DFT results

formula & case & theory & remark & result \\
\hline
Al(CH3CH(CH2)CH3) adsorbed on Al-terminated Al3Ti(110) & - & optB88-vdW//rev-vdW-DF2 & the same calculation in rev-vdW-DF2 missed its lab check & reaction energy of formation from solid aluminum, gaseous CH4 and gaseous H2 1.69 eV \\
oxygen vacancy containing a single hydrogen atom, low-density amorphous InGaZnO4, 4.75 g/cc & averaged over 3 sites coordinated by 2 In and 1 Zn, E_F at the CBM, referenced to ½O2 and ½H2 & HSE06 & a learned potential made the glass; not checked against measurements; some of its traps are shallow in r2SCAN, and may ionise in a larger cell & ΔE_f (charge -1) 3.26 eV \\
Mo(N(CH3)2)3(NH) adsorbed on Mo/N-terminated β-Mo2N(001) & - & rev-vdW-DF2 & this method missed its lab check & formation energy taking Mo(s), CH4(g), NH3(g) and H2(g) as the reference states 2.20 eV \\
oxygen interstitial (O_i) in amorphous Ga-Zn oxide with Ga:Zn = 2:1 & peroxide site, distances for charge 0: r(Ga–O_a) = 1.85, 1.97 Å, r(Zn–O_b) = 2.03 Å, r(Ga–O_b) = 2.13 Å, E_C − E_F = 0, ref. ½O2 & HISS & a learned potential made the glass; not checked against measurements, and a related check on crystals missed; one site in one model & ΔE_f (charge 0) 1.02 eV; ΔE_f (charge -2) -2.67 eV \\
an interstitial N2 molecule in amorphous Ga-Zn oxide (Ga:Zn = 1:1) & at a site beside a void where it rests at charge 0 as an N2 molecule, with N bonded to no metal, and N bonded to no metal, Fermi level at the conduction band minimum, against N2 gas & HSE06 (relaxed in HSE06) & a learned potential made the glass; not checked against measurements; without dispersion; one site in one model & ΔE_f (charge 0) 0.95 eV \\
oxygen interstitial (O_i) in amorphous In-Zn oxide with In:Zn = 5:1 & peroxide-type site, coordination in charge state 0: O_a (Zn 1.95 Å, In 2.36 Å), O_b (Zn 2.12 Å, In 2.15 Å), Fermi level: CBM, reference: ½O2 & HSE06 (relaxed in HSE06) & a learned potential made the glass; not checked against measurements, and a related check on crystals missed; one site in one model & ΔE_f (charge 0) 0.46 eV; ΔE_f (charge -1) 0.61 eV; ΔE_f (charge -2) -0.21 eV \\
interstitial hydrogen near the Si4O5N2/Si(001) heterointerface & 0.9 Å into the Si from interface 1, bonded to 1 N at charge +1, bonded to 1 Si at charge -1, Fermi level at the VBM of Si, against H2 molecules & HISS & one site in one model; a lower state of another sort isn't counted; not checked against measurements & ΔE_f, charge state 0 1.57 eV \\
CN/t-WSi2(112) (Si-terminated) & - & rev-vdW-DF2 & this method missed its lab check & ΔE_form with CH4, NH3 and H2 gases as the energy reference 2.28 eV \\
Al(CH3)2Cp adsorbed on Al/Sc-terminated Al3Sc(111) & - & RPBE//rev-vdW-DF2 & the same calculation in rev-vdW-DF2 missed its lab check & formation energy (against Al(CH3)2Cp(g)) 0.02 eV; reaction energy of formation from solid aluminum, gaseous CH4 and gaseous H2 7.83 eV \\
nitrogen substituting for oxygen in amorphous indium zinc oxide with In:Zn = 1:3 & oxygen position formerly bound to zinc at 1.97, 1.99 and 2.06 Å and indium at 2.22 Å, Fermi level at the bottom of the conduction band, relative to half a molecule each of N2 and O2 & r²SCAN & a learned potential made the glass; not checked against measurements, and a related check on crystals missed; a single hole may be bound too weakly; one site in one model & ΔE_f (charge 0) 4.50 eV \\
c-C(CHCH2)CHCHCHCH/Ru(0001) & - & RPBE//rev-vdW-DF2 & the same calculation in rev-vdW-DF2 missed its lab check & E_form using CH4 gas and H2 gas as references 7.58 eV \\
SiCl2I adsorbed on Ni/Si-terminated NiSi(111) & - & r²SCAN+rVV10//rev-vdW-DF2 & the same calculation in rev-vdW-DF2 missed its lab check & formation energy relative to HCl(g), SiH4(g), HI(g) and H2(g) -3.82 eV \\